dissociative electron attachment to gas-phase CoS2 yielding S⁻ and CoS / r2SCAN-D4//ωB97X-D3(BJ) (remark: not checked against measurements; a ground state's spin is unsure) / thermochemical threshold energy at 0 K 0.73 eV
gas-phase dissociative ionization e⁻ + MoCl5(OMe2) → MoCl4(OMe2) + Cl⁺ + 2 e⁻ / B2GP-PLYP-D3(BJ)//ωB97X-D3(BJ) (remark: not checked against measurements) / thermochemical threshold energy at 0 K 14.84 eV
gas-phase dissociative electron attachment e⁻ + GeH(OMe)2 → GeH(OMe) + OCH3⁻ / r2SCAN-D4//ωB97X-D3(BJ) (remark: not checked against measurements) / thermochemical threshold energy at 0 K 0.77 eV
dissociative electron ionisation of an isolated RhF(OH) molecule giving neutral Rh(OH), F⁺ and 2 outgoing electrons / B2GP-PLYP-D3(BJ)//ωB97X-D3(BJ) (remark: not checked against measurements) / thermochemical threshold energy at 0 K 21.72 eV
gas-phase dissociative electron attachment e⁻ + Nb(NtBu) → Nb⁻ + NtBu / r2SCAN-D4//ωB97X-D3(BJ) (remark: not checked against measurements; an atom's spin-orbit lowering may be too small) / thermochemical threshold energy at 0 K 4.61 eV
the gas-phase dissociative ionization e⁻ + GaMe(OH2) → GaMe + H2O⁺ + 2 e⁻ / B2GP-PLYP-D3(BJ)//ωB97X-D3(BJ) (remark: not checked against measurements) / thermochemical threshold energy at 0 K 12.68 eV
gas-phase dissociative electron attachment e⁻ + Ir(C5Me5)(CO) → Ir(CO) + C5Me5⁻ / PBE0-D3(BJ)//ωB97X-D3(BJ) (remark: not checked against measurements; a ground state's spin is unsure) / thermochemical threshold energy at 0 K 2.10 eV
electron-impact cracking of TiCl3(NH3) gas to TiCl2(NH3)⁺ + Cl + 2e⁻ / r2SCAN-D4//ωB97X-D3(BJ) (remark: not checked against measurements) / thermochemical threshold energy at 0 K 11.25 eV
electron-impact cracking of CF3CHO gas to CF2CHO⁺ + F + 2e⁻, parent molecule: trifluoroacetaldehyde / ωB97M-V//ωB97X-D3(BJ) / thermochemical threshold energy at 0 K 13.97 eV
gas-phase dissociative ionization e⁻ + InMe2(OSiMe3) → InMe(OSiMe3) + CH3⁺ + 2 e⁻ / PBE0-D3(BJ)//ωB97X-D3(BJ) (remark: not checked against measurements) / thermochemical threshold energy at 0 K 12.53 eV
gas-phase dissociative ionization e⁻ + SiCl3(StBu) → SiCl2(StBu) + Cl⁺ + 2 e⁻ / r2SCAN-D4//ωB97X-D3(BJ) (remark: not checked against measurements) / thermochemical threshold energy at 0 K 17.49 eV
PBr(g) + e⁻ → P(g) + Br⁻(g) / r2SCAN-D4//ωB97X-D3(BJ) (remark: not checked against measurements) / thermochemical threshold energy at 0 K -0.38 eV
electron-induced breakup of a free SeO2Br2 molecule into structurally rearranged SeO2Br⁺, a neutral bromine atom and 2 outgoing electrons / B2GP-PLYP-D3(BJ)//ωB97X-D3(BJ) (remark: not checked against measurements) / thermochemical threshold energy at 0 K 10.40 eV
the gas-phase ion-pair formation e⁻ + SrO → Sr⁺ + O⁻ + e⁻ / ωB97M-V//ωB97X-D3(BJ) (remark: not checked against measurements) / thermochemical threshold energy at 0 K 8.30 eV
dissociative electron ionisation of an isolated SiH2FI molecule giving neutral SiH2I, F⁺ and 2 outgoing electrons / B2GP-PLYP-D3(BJ)//ωB97X-D3(BJ) (remark: not checked against measurements) / thermochemical threshold energy at 0 K 23.72 eV
the gas-phase dissociative ionization e⁻ + HfFCl3 → HfCl3 + F⁺ + 2 e⁻ / PBE0-D3(BJ)//ωB97X-D3(BJ) (remark: not checked against measurements) / thermochemical threshold energy at 0 K 24.14 eV
gas-phase dissociative electron attachment e⁻ + PCl2(OiPr) → PCl(OiPr) + Cl⁻ / B2GP-PLYP-D3(BJ)//ωB97X-D3(BJ) (remark: not checked against measurements) / thermochemical threshold energy at 0 K -0.01 eV
gas-phase EI fragmentation pathway B(GeH3)Cl2 + e⁻ → [BCl2]⁺ + GeH3 + 2e⁻ / CCSD(T)//ωB97X-D3(BJ) (remark: not checked against measurements) / thermochemical threshold energy at 0 K 10.83 eV
the gas-phase dissociative electron attachment e⁻ + AlCpH2 → AlCpH + H⁻ / PBE0-D3(BJ)//ωB97X-D3(BJ) (remark: not checked against measurements) / thermochemical threshold energy at 0 K 2.56 eV
breakup of a free Si(CF3) molecule into atomic silicon and CF3⁻ on electron capture / PBE0-D3(BJ)//ωB97X-D3(BJ) (remark: not checked against measurements) / thermochemical threshold energy at 0 K 1.22 eV
ion-pair production in the gas phase (e + HfCl3(NH2) → HfCl2(NH2)⁺ + Cl⁻ + e) / r2SCAN-D4//ωB97X-D3(BJ) (remark: not checked against measurements) / thermochemical threshold energy at 0 K 8.81 eV
the gas-phase dissociative electron attachment e⁻ + CClBr2I → CClBr2⁻ + I / PBE0-D3(BJ)//ωB97X-D3(BJ) (remark: not checked against measurements) / thermochemical threshold energy at 0 K -0.51 eV
the gas-phase dissociative ionization e⁻ + WMe3 → WMe2 + CH3⁺ + 2 e⁻ / CCSD(T)//ωB97X-D3(BJ) (remark: not checked against measurements) / thermochemical threshold energy at 0 K 12.75 eV
gas-phase NCO⁺ formation via e⁻ + SbH2(NCO) → SbH2 + NCO⁺ + 2e⁻ / B2GP-PLYP-D3(BJ)//ωB97X-D3(BJ) (remark: not checked against measurements) / thermochemical threshold energy at 0 K 15.00 eV
gas-phase CF3⁺ formation via e⁻ + C2F5COF → CF2CFO + CF3⁺ + 2e⁻, parent molecule: pentafluoropropionyl fluoride / B2GP-PLYP-D3(BJ)//ωB97X-D3(BJ) (remark: this method's mean absolute error is over its lab check's limit) / thermochemical threshold energy at 0 K 12.58 eV
the gas-phase ion-pair formation e⁻ + SnMeCl3 → SnCl3⁻ + CH3⁺ + e⁻ / ωB97M-V//ωB97X-D3(BJ) (remark: not checked against measurements) / thermochemical threshold energy at 0 K 8.56 eV
dissociative electron ionisation of an isolated SbHCl2 molecule giving neutral SbHCl, Cl⁺ and 2 outgoing electrons / B2GP-PLYP-D3(BJ)//ωB97X-D3(BJ) (remark: not checked against measurements) / thermochemical threshold energy at 0 K 16.13 eV
dissociative electron attachment to gas-phase GeH(CF3) yielding H⁻ and Ge(CF3) / B2GP-PLYP-D3(BJ)//ωB97X-D3(BJ) (remark: not checked against measurements) / thermochemical threshold energy at 0 K 2.34 eV
electron-impact cracking of CFCl2 gas to CFCl⁺ + Cl + 2e⁻ / ωB97M-V//ωB97X-D3(BJ) (remark: not checked against measurements) / thermochemical threshold energy at 0 K 12.60 eV
gas-phase dissociative ionization e⁻ + GeMe3I → GeMe2I⁺ + CH3 + 2 e⁻ / CCSD(T)//ωB97X-D3(BJ) (remark: not checked against measurements) / thermochemical threshold energy at 0 K 10.16 eV
the gas-phase dissociative electron attachment e⁻ + TaHF4 → TaF4 + H⁻ / PBE0-D3(BJ)//ωB97X-D3(BJ) (remark: not checked against measurements) / thermochemical threshold energy at 0 K 2.23 eV
ion-pair production in the gas phase (e + CFClBr2 → CClBr2⁺ + F⁻ + e) / r2SCAN-D4//ωB97X-D3(BJ) (remark: not checked against measurements) / thermochemical threshold energy at 0 K 8.91 eV